First-principles data

Formula & Case & Functional & Zr-N distance (bond to the leaving group) [Å] & Zr-F distance (new bond) [Å] & Angle between the new bond and the bond to the leaving group [degrees] \\
\hline
first intermediate in the aqueous cleavage of the Zr-N bond of Zr(OH)3-NHZr(OH)3 (a cluster model of the oxidised surface of a nitride of Zr) by HF2⁻ & 3 further explicit waters, etchant at 1 mol/L, a path on which the metal first binds the new group; at this point: with the bond whole and a new group other than water on the metal & B3LYP-D4/C-PCM & 2.261 & 2.022 & 157 \\